adsorbate-free Co(0001), surface Co atom (bonded to 9 Co, and to 2 C of the adsorbate; 0.1 Å above the adsorbate-free surface's top heavy atom; one of 2 alike) beside reacted thiophene (rearranged), 1.19 nm⁻² coverage by PBEsol ΔSCF on r2SCAN+rVV10 geometries (remark: its lab check passed, but had no case like this; its calibration, in a metal, may not carry over; other products may be lower; about the mean of a spin-split line) -> binding energy E_b of the cobalt 2p3/2 level with respect to the Fermi energy after calibration to one experimental line 778.32 eV